Computed values

formula, space group, theory, result
Cu3OF5, P-1, HSE06, calculated direct band gap 1.67 eV
C20H10F8O4, P-1, HSE06, calculated direct band gap 3.43 eV; calculated electronic band gap Eg with SOC included 3.29 eV
SrPbF4, P4/mmm, HSE06, "calculated direct band gap 6.43 eV; calculated electronic band gap Eg with SOC included 5.25 eV; calculated direct gap Eg,dir with spin-orbit coupling included 6.04 eV"
NaGd(SO4)2·H2O, P3221, HSE06, calculated direct band gap 7.77 eV